Within GGA-PBE, Ba$_3$HfTi$_2$O$_9$ (#99) (uniaxial strain ε = -3% along [001]) is found to have an electron band mass of 0.68 m₀.

Within GGA-PBEsol, Na2KInF6 (Fm-3m) is found to have an electron band mass of 0.60 m₀.

Cs$_2$LiVS$_4$ (#70) (uniaxial strain ε = -1.2% along [010]) was studied in LDA, where its electron band mass equals 1.33 m₀.

Within GGA-PBE, K$_4$ZnP$_2$ (#166) (+3% [0001]/[1$\bar{1}$00] shear strain) is found to have an electron band mass of 0.27 m₀.

Within GGA-PBEsol, SrCaHf$_2$O$_6$ (#123) (at p = 3 GPa) is found to have an electron band mass of 0.47 m₀.

GeSi2O6 (C222) (-1% uniaxial strain along [100]) was studied in r²SCAN, where its electron band mass equals 0.53 m₀.

Within AM05, Rb$_2$KAlF$_6$ (#225) is found to have an electron band mass of 0.50 m₀.

ZrSi$_5$C$_6$ (#156) was studied in GGA-PBE, where its electron band mass equals 0.76 m₀.